| Compound | Space group | System | Functional | Remark | Result |
|---|---|---|---|---|---|
| alpha-quartz germanium dioxide | #152 | V(O)–P(Ge) complex, charge -1, C1 symmetry, local vibrational mode: the highest of 7, mainly a stretch of O-P | r2SCAN | its lab check passed, but had no case like this | harmonic isotopic shift on replacing ¹⁶O with ¹⁸O at a site 1.48 Å from the defect's P -37.1 1/cm |
| wurtzite gallium nitride | - | F(i)–In(Ga) complex, charge -1, Cs symmetry, local vibrational mode: the highest of 7 found about its light atoms, mostly of atoms other than the defect's F | r2SCAN | further local modes may be missing | Δω_harm (¹⁴N → ¹⁵N at an N site 2.32 Å from the defect F) -24.1 1/cm |
| ferroelectric orthorhombic hafnium oxide | - | O(i)–Si(Hf) complex, charge -2, at a 3-fold site of O, C1 symmetry, local vibrational mode: the 2nd highest of 3 found about its light atoms, mostly of atoms other than the defect's Si and O | r2SCAN | its lab check passed, but had no case like this; may lie within the host's longitudinal optical band | Δω_harm (²⁸Si→³⁰Si at defect Si) -1.1 1/cm; harmonic ¹⁶O → ¹⁸O isotope shift for the defect O atom -2.5 1/cm |
| 4H-silicon carbide | #186 | O(C)–C(Si) complex, 4H polytype, charge +1, Cs symmetry, local vibrational mode: the highest of 3, mostly of atoms other than the defect's C and O, in a phonon gap | r2SCAN | its lab check passed, but had no case like this | change in harmonic wavenumber when the defect's carbon-12 atom is replaced by carbon-13 -0.7 1/cm; change in harmonic wavenumber when one carbon-12 atom 1.58 Å from the defect's carbon is replaced by carbon-13 -9.3 1/cm |
| cubic boron arsenide | - | H(i)–Si(As) complex, charge 0, Cs symmetry, local vibrational mode: the 6th highest of 9, a bend or wag of H across its bonds to B and Si, in a phonon gap | r2SCAN | its lab check passed, but had no case like this | Δω_harm (²⁸Si→³⁰Si at defect Si) -0.3 1/cm |
| wurtzite aluminum nitride | - | C(Al), charge +2, Cs symmetry, local vibrational mode: the 2nd highest of 3 | r2SCAN | - | change in harmonic wavenumber when the defect's carbon-12 atom is replaced by carbon-13 -29.4 1/cm |
| A-lanthanum oxide | - | O(i)–Si(La) complex, charge -1, at a 4-fold site of O, C1 but nearly Cs symmetry, local vibrational mode: the 5th highest of 5, mostly of atoms other than the defect's O and Si | r2SCAN | its lab check passed, but had no case like this; the structure may be metastable in r2SCAN; may lie within the host's longitudinal optical band | harmonic mode shift Δν upon ¹⁸O labeling of one ¹⁶O site 2.56 Å away from the defect O -16.0 1/cm |
| wurtzite ZnO | P63mc | Si on Zn's site next to a vacancy of Zn, charge 0, C1 symmetry, local vibrational mode: the 2nd highest of 5 found about its light atoms, mainly a stretch of O-Si | r2SCAN | its lab check passed, but had no case like this; further local modes may be missing | Δω_harm (²⁸Si→³⁰Si at defect Si) -12.0 1/cm; harmonic isotopic shift on replacing ¹⁶O with ¹⁸O at a site 1.67 Å from the defect's Si -13.9 1/cm |
| HfZrO4 | Pc | Ga on Hf's site next to N on O's site, polar orthorhombic phase, Hf and Zr in alternate (001) planes, charge +1, at a 3-fold site of O, C1 symmetry, local vibrational mode: the only one, mainly a stretch of O-N | r2SCAN | its lab check passed, but had no case like this | harmonic ¹⁴N → ¹⁵N isotope shift for the defect N atom -16.6 1/cm; harmonic isotopic shift on replacing ¹⁶O with ¹⁸O at a site 1.39 Å from the defect's N -27.4 1/cm |
| sphalerite zinc selenide | - | Li(Zn)–Al(Zn) complex, charge 0, Cs symmetry, local vibrational mode: the highest of 6, mainly a stretch of Se-Li | r2SCAN | - | harmonic frequency shift on replacing the defect's ⁷Li with ⁶Li 29.5 1/cm |
| 2H-tungsten disulfide | #194 | H(i)–Cl(S) complex, 2H polytype, at the measured lattice, charge 0, Cs symmetry, local vibrational mode: the 3rd highest of 6, a bend or wag of H across its bonds to W and Cl | r2SCAN | - | H→D isotope shift of the defect's harmonic vibrational frequency -162.5 1/cm; H/D wavenumber ratio in the harmonic approximation on deuteration of the defect 1.335 |
| zinc-blende gallium arsenide | #216 | Si(Ga)–Mg(Ga) complex, charge 0, Cs symmetry, local vibrational mode: the 2nd highest of 6 | r2SCAN | - | Δω_harm (²⁸Si→³⁰Si at defect Si) -10.1 1/cm |
| diamond-cubic Ge | Fd-3m | As on Ge's site next to Si on Ge's site, at the measured lattice, charge +1, C3v symmetry, local vibrational mode: the highest of 2, 2-fold degenerate | r2SCAN | - | Δω_harm (²⁸Si→³⁰Si at defect Si) -10.3 1/cm |
| cubic scandium oxide | #206 | N(O)–F(O) complex, charge 0, C1 symmetry, local vibrational mode: the only one, mainly a stretch of Sc-N | r2SCAN | its lab check passed, but had no case like this; may lie within the host's longitudinal optical band | harmonic ¹⁴N → ¹⁵N isotope shift for the defect N atom -13.1 1/cm |
| zinc-blende aluminum arsenide | - | H(i)–C(As) complex, charge 0, C3v symmetry, local vibrational mode: the 4th highest of 9 | r2SCAN | - | H→D isotope shift of the defect's harmonic vibrational frequency -9.4 1/cm; H/D wavenumber ratio in the harmonic approximation on deuteration of the defect 1.020; change in harmonic wavenumber when the defect's carbon-12 atom is replaced by carbon-13 -10.1 1/cm |
| cubic yttrium oxide | - | N(O)–N(O) complex, charge +1, C2 symmetry, local vibrational mode: the only one, mainly a stretch of N-N | r2SCAN | its lab check passed, but had no case like this | change in harmonic vibrational wavenumber upon ¹⁵N labeling of both ¹⁴N atoms in the defect -35.8 1/cm |